DFT results

With PBEsol, we obtain for the (11-20) surface of PtSeTe (P3m1) (3.9 Å film) (remark: doubtful) a VBM depth below vacuum of 4.3 eV.
With PBEsol, we obtain for a Sn-for-Si substitution in alpha-tungsten silicide (10% Sn doping, +2% biaxial strain in the (001) plane) a density of electronic states g(E) within roughly 0.4 eV on either side of the Fermi level of 0.139 states/eV per atom.